According to r2SCAN, TaCr5N6 in P-6m2 (-1.5% biaxial strain in the (0001) plane) has an average DOS within approximately ±0.4 eV of the Fermi level of 0.626 states/eV per atom.

At the optB88-vdW level, W2MoReS8 in P3m1, #156 ((11-20) biaxial strain, ε = +1.6%) shows an average DOS within approximately ±0.4 eV of the Fermi level of 0.256 states/eV per atom.

At the revPBE level, ordered W0.5Mo0.5N in P3m1, #156 shows an average DOS within approximately ±0.4 eV of the Fermi level of 0.396 states/eV per atom.

At the LDA level, WCo2Al in Fm-3m, #225 (spin-polarized, FM) (remark: doubtful) shows an average DOS within approximately ±0.4 eV of the Fermi level of 1.067 states/eV per atom and a spin polarisation of the electronic states near the Fermi level of -21.02 %.

At the LDA level, HfZr2TaO8 in P-4m2, #115 ((100) biaxial strain, ε = -3%) (remark: doubtful) shows an average DOS within approximately ±0.4 eV of the Fermi level of 0.288 states/eV per atom.

At the PBEsol level, Ba4Bi3 in I-43d, #220 ((111) biaxial strain, ε = +1.5%) (remark: doubtful) shows an average DOS within approximately ±0.4 eV of the Fermi level of 0.619 states/eV per atom.

At the PBE level, Ta6O13 in C2/m, #12 ((001) biaxial strain, ε = +2.4%) shows an average DOS within approximately ±0.4 eV of the Fermi level of 0.308 states/eV per atom and a mean biaxial stress (tension positive) of 8.338 GPa.

At the PBE level, HfZr2Ta3N6 in Pmm2, #25 ((010) biaxial strain, ε = +1%) shows an average DOS within approximately ±0.4 eV of the Fermi level of 0.365 states/eV per atom, a strain energy of 4.371 meV/atom and a mean biaxial stress (tension positive) of 5.877 GPa.

According to PBE, MnFeNiO4 in Imma (at 7.5 GPa) has an average DOS within approximately ±0.4 eV of the Fermi level of 0.345 states/eV per atom and a largest single-site spin moment (m_max) of 3.082 μB.

According to LDA, orthorhombic TiNiSi in Pnma, #62 ((100) biaxial strain, ε = -1.5%) has an average DOS within approximately ±0.4 eV of the Fermi level of 0.543 states/eV per atom.

At the LDA level, AgGaS2 in Pmn21, #31 shows an average DOS within approximately ±0.4 eV of the Fermi level of 0.064 states/eV per atom.

According to PBEsol, ordered Hf0.25Zr0.75Se2 in C2/m, #12 has an average DOS within approximately ±0.4 eV of the Fermi level of 0.358 states/eV per atom.

According to PBEsol, AgMn4O8 in R-3m, #166 (uniaxially strained by +1.6% along [11-20]) (remark: doubtful) has an average DOS within approximately ±0.4 eV of the Fermi level of 0.332 states/eV per atom and a spin polarisation of the electronic states near the Fermi level of -94.75 %.

According to PBE+D3(BJ), W3SnSe3Te5 in Pm has an average DOS within approximately ±0.4 eV of the Fermi level of 0.431 states/eV per atom.

At the LDA level, CdSn2O3 in P4/nmm shows an average DOS within approximately ±0.4 eV of the Fermi level of 0.205 states/eV per atom.

According to LDA, m-Ni4B3 has an average DOS within approximately ±0.4 eV of the Fermi level of 0.410 states/eV per atom.